First-principles data

O2 Sn1 (P6222) / DFT-PBEsol / energy relative to the P3221 phase 87.86 meV atom⁻¹
stishovite (SiO2) / non-SCC DFTB (tight binding) / energy relative to the P3221 phase 164.2 meV atom⁻¹
Te (Cmmm) / DFT (LDA) (remark: doubtful: it includes the strain energy of another functional's geometry) / energy relative to the P3221 phase 16.21 meV atom⁻¹
Hg1 S1 (P63/mmc) / DFT-PBE (remark: doubtful: it includes the strain energy of another functional's geometry) / energy relative to the P3221 phase 226.9 meV atom⁻¹
Al1 Bi1 O4 (I-4) / DFT-r2SCAN (remark: doubtful: it includes the strain energy of another functional's geometry) / energy relative to the P3221 phase 34.16 meV atom⁻¹
trigonal Se / DFT-HSE06 (remark: doubtful: it includes the strain energy of another functional's geometry) / energy relative to the P3221 phase -0.40 meV atom⁻¹